With HSE06 hybrid DFT, we obtain for RaBi2Mo4O16 [C2/c] a calculated smallest direct band-gap energy Eg,dir of 3.95 eV. Calculations on ScAsTe [Pnma] with HSE06 hybrid DFT yield a calculated smallest direct band-gap energy Eg,dir of 0.67 eV and a bandgap calculated with spin–orbit coupling (SOC) of 0.48 eV. Calculations on orthorhombic distrontium germanide with HSE06 hybrid DFT yield a calculated smallest direct band-gap energy Eg,dir of 0.81 eV. With HSE06 hybrid DFT, we obtain for wolframite-type manganese molybdate a calculated smallest direct band-gap energy Eg,dir of 2.36 eV. Calculations on orthorhombic TlAgS [Pnma, #62] with HSE06+D3 yield a calculated smallest direct band-gap energy Eg,dir of 1.43 eV, a bandgap calculated with spin–orbit coupling (SOC) of 1.09 eV, a calculated density of 8.90 g/cm3 and an energy above the convex hull of competing phases of -9 meV/atom. Experimentally, ZnF2 (P42/mnm) has a band gap of 7.0 eV. Calculations on ZnF2 [Pbcn] with HSE06 hybrid DFT yield a calculated smallest direct band-gap energy Eg,dir of 6.28 eV. With HSE06 hybrid DFT, we obtain for orthorhombic caesium sulphate a calculated smallest direct band-gap energy Eg,dir of 7.04 eV. With HSE06 hybrid DFT, we obtain for orthorhombic CsKTe₃ [Cmc2₁, #36] a calculated smallest direct band-gap energy Eg,dir of 1.18 eV, a calculated density of 4.20 g/cm3 and an energy above the convex hull of competing phases of 24 meV/atom. Calculations on orthorhombic MgTiVO₄ [Imma, #74] with r2SCAN+U yield a calculated smallest direct band-gap energy Eg,dir of 1.08 eV. With HSE06 hybrid DFT, we obtain for Sr3CaO4 [Pm-3m] a calculated smallest direct band-gap energy Eg,dir of 4.86 eV and a bandgap calculated with spin–orbit coupling (SOC) of 4.83 eV. With HSE06 hybrid DFT, we obtain for orthorhombic CsNa₂F₃ [Immm, #71] a calculated smallest direct band-gap energy Eg,dir of 7.83 eV. With HSE06 hybrid DFT, we obtain for In2TeS2 [Cc] a calculated smallest direct band-gap energy Eg,dir of 1.00 eV.